Simulation summary

Formula & Space group & System & Functional & Remark & Result \\
\hline
purple plague (AuAl2) & Fm-3m & Hf substituting for Au, 6.25% Hf & TM & doubtful: the k-mesh, or the interpolation on it, may be too coarse & density of electronic states g(E) within roughly 0.4 eV on either side of the Fermi level 0.315 states/eV per atom \\
Hf2NbS3Te3 & #156 & neutral hafnium self-interstitial (Hf_i), 36-atom host supercell & HSE06+D3(BJ) & - & density of electronic states g(E) within roughly 0.4 eV on either side of the Fermi level 0.234 states/eV per atom \\
Ge4Si5Sn3 & #6 & substitutional carbon on the germanium site (C_Ge) (next to 2 Ge and 2 Si), site fraction 1/8 & DFT (PBEsol) & - & density of electronic states g(E) within roughly 0.4 eV on either side of the Fermi level 0.146 states/eV per atom \\
Mg15Sc intermetallic & #187 & substitutional lithium on the magnesium site (Li_Mg) (site 3 of 5), site fraction 1/45 & SCAN+rVV10 & - & density of electronic states g(E) within roughly 0.4 eV on either side of the Fermi level 0.465 states/eV per atom \\
Sc4Pt3Sn & Pmm2 & - & DFT-LDA & - & density of electronic states g(E) within roughly 0.4 eV on either side of the Fermi level 0.699 states/eV per atom \\
VNi2Si3 & P-4m2 & neutral Si-on-V antisite, 24-atom cell & HSE06 hybrid DFT & - & density of electronic states g(E) within roughly 0.4 eV on either side of the Fermi level 0.265 states/eV per atom; spin polarization P close to the Fermi level 32.93 %; total magnetic moment per cell 4.794 Bohr magnetons; maximum site-projected spin moment 1.685 Bohr magnetons \\
YSc2Zn intermetallic & #123 & neutral yttrium on the zinc site (Y_Zn), 32-atom host supercell & HSE06 hybrid DFT & - & density of electronic states g(E) within roughly 0.4 eV on either side of the Fermi level 0.856 states/eV per atom \\
Ba4Cu3O6Se & Im-3m & neutral Cu vacancy, 28-atom cell & r2SCAN-L & doubtful: the average over energy may be far from the value at the Fermi level itself, and can even change the other way & density of electronic states g(E) within roughly 0.4 eV on either side of the Fermi level 0.402 states/eV per atom \\
NSc8Se7 & #139 & widely separated impurity pair & HSEsol & - & density of electronic states g(E) within roughly 0.4 eV on either side of the Fermi level 0.417 states/eV per atom \\
Nb6Zn7 intermetallic & #166 & - & OFR2 & - & density of electronic states g(E) within roughly 0.4 eV on either side of the Fermi level 0.658 states/eV per atom \\
GeNi6Te2 & #107 & substitutional phosphorus on the tellurium site (P_Te) (8-fold site), site fraction 1/8 & r2SCAN+SOC & - & density of electronic states g(E) within roughly 0.4 eV on either side of the Fermi level 0.590 states/eV per atom \\
B7N5P2 & #160 & substitutional tellurium on the phosphorus site (Te_P) (site 1 of 2), 25% Te-doped & DFT (PBEsol) & - & density of electronic states g(E) within roughly 0.4 eV on either side of the Fermi level 0.095 states/eV per atom \\